DFT results

crystal & space group & method & polycrystalline longitudinal sound velocity [km/s] & transverse elastic wave velocity in the polycrystal [km/s] & Debye temperature derived from elastic moduli [K] \\
\hline
monoclinic AlAsIn$_2$P$_2$ & Cm & PBEsol & 5.065 & 2.768 & 316.9 \\